According to r2SCAN, monoclinic SnPt2CaSb (P21/m) has an interband part of Im ε(ω) at a photon energy of 3 eV of 7.6 and an interband part of Im ε(ω) at a photon energy of 5 eV of 7.0. At the r2SCAN level, cubic CrW3 (Fm-3m) shows an interband part of Im ε(ω) at a photon energy of 0.5 eV of 66, an interband part of Im ε(ω) at a photon energy of 0.75 eV of 59, an interband part of Im ε(ω) at a photon energy of 1 eV of 76, an interband part of Im ε(ω) at a photon energy of 1.25 eV of 41, an interband part of Im ε(ω) at a photon energy of 1.5 eV of 32 and an interband part of Im ε(ω) at a photon energy of 2 eV of 25. According to r2SCAN, orthorhombic AlIr2Ca2 (Immm) has an interband part of Im ε(ω) at a photon energy of 3 eV of 10 and an interband part of Im ε(ω) at a photon energy of 5 eV of 5.3. According to r2SCAN, monoclinic Au5Ag2La4 (P2/m) has an interband part of Im ε(ω) at a photon energy of 3 eV of 6.2 and an interband part of Im ε(ω) at a photon energy of 5 eV of 6.8. At the r2SCAN level, orthorhombic Al4PdCa (Cmcm) shows an interband part of Im ε(ω) at a photon energy of 0.5 eV of 61, an interband part of Im ε(ω) at a photon energy of 0.75 eV of 50, an interband part of Im ε(ω) at a photon energy of 1 eV of 33, an interband part of Im ε(ω) at a photon energy of 1.25 eV of 32, an interband part of Im ε(ω) at a photon energy of 1.5 eV of 24 and an interband part of Im ε(ω) at a photon energy of 2 eV of 24. At the r2SCAN level, Sc5Mg2Pt2Ag (P4/mbm) shows an interband part of Im ε(ω) at a photon energy of 3 eV of 8.0 and an interband part of Im ε(ω) at a photon energy of 5 eV of 9.9. At the r2SCAN+rVV10 level, tetragonal AuBa2Te2F2 (P-4m2) shows an interband part of Im ε(ω) at a photon energy of 0.5 eV of 1.6, an interband part of Im ε(ω) at a photon energy of 0.75 eV of 0.34, an interband part of Im ε(ω) at a photon energy of 1 eV of 0.01, an interband part of Im ε(ω) at a photon energy of 1.25 eV of 0.20, an interband part of Im ε(ω) at a photon energy of 1.5 eV of 0.85 and an interband part of Im ε(ω) at a photon energy of 2 eV of 1.6. At the r2SCAN level, LaMg9Zn3 (C2/m) shows an interband part of Im ε(ω) at a photon energy of 0.5 eV of 86, an interband part of Im ε(ω) at a photon energy of 0.75 eV of 70, an interband part of Im ε(ω) at a photon energy of 1 eV of 60, an interband part of Im ε(ω) at a photon energy of 1.25 eV of 57, an interband part of Im ε(ω) at a photon energy of 1.5 eV of 46 and an interband part of Im ε(ω) at a photon energy of 2 eV of 22. According to r2SCAN, tetragonal InZnAu2Ba (I-4m2) has an interband part of Im ε(ω) at a photon energy of 3 eV of 7.5 and an interband part of Im ε(ω) at a photon energy of 5 eV of 5.4. According to r2SCAN, hexagonal Ni3Sc5 (P63/mcm) has an interband part of Im ε(ω) at a photon energy of 3 eV of 15 and an interband part of Im ε(ω) at a photon energy of 5 eV of 5.9. At the r2SCAN+rVV10 level, Sr2CaSnN (P4/mmm) shows an interband part of Im ε(ω) at a photon energy of 0.5 eV of 16, an interband part of Im ε(ω) at a photon energy of 0.75 eV of 16, an interband part of Im ε(ω) at a photon energy of 1 eV of 9.5, an interband part of Im ε(ω) at a photon energy of 1.25 eV of 3.6, an interband part of Im ε(ω) at a photon energy of 1.5 eV of 2.0 and an interband part of Im ε(ω) at a photon energy of 2 eV of 1.9. According to r2SCAN, La2TiRh4As3 (P-4m2) has an interband part of Im ε(ω) at a photon energy of 3 eV of 18 and an interband part of Im ε(ω) at a photon energy of 5 eV of 9.5.